| crystal | symmetry | case | functional | remark | specific surface energy [J/m2] |
|---|---|---|---|---|---|
| hexagonal Zr₃PtNi₂Zn₃ | P6̄2m | (101̄0) face, 12.0 Å thick film | HSE06 | doubtful: it includes the strain energy of another functional's geometry | 2.1 |